crystal, theory, remark, migration energy of the substitutional phosphorus–ruthenium vacancy complex along [-12-1-3] [eV], "migration barrier of the pair of substitutional P and a vacancy on Ru sites (in the plane, perpendicular to [-12-1-3]) [eV]"
P diffusion along the (21-31) twin boundary in hcp Ru, GGA-PBEsol, the same calculation in r2SCAN missed its lab check; may depend on the cell's width, 1.74, 2.04